Simulation summary

Compound  Space group  Method  Density [g/cc]  Mean nearest-neighbour (NN) spacing [Å]  Unit cell dimension a [Å]  Lattice constant b [Å]  c lattice constant [Å]  Lattice angle β of the conventional cell [°]
ordered AuTe0.5Se0.25S0.25  #8  GGA-PBEsol  9.994  2.550  11.53  4.066  8.183  91.33